DFT results

With r2SCAN on HSE06 geometries, we obtain for an Ag substitutional in Si (charge 0, spin 1/2, about Cs symmetry, nucleus: Si with 4 Si at 2.34 to 2.36 Å, 6.73 Å from the atom with the most spin, mean of 3 alike) (remark: not the lowest state that a search found; not HSE06's ground state; may be spin-contaminated; sensitive to the k-mesh; rough, as it's sensitive to the k-mesh; the isotropic part lacks core polarization) an isotropic hyperfine interaction with the ²⁹Si nucleus of 20.6 MHz and an anisotropic part b of the silicon-29 hyperfine interaction (where A∥ = a + 2b) of 3.90 MHz.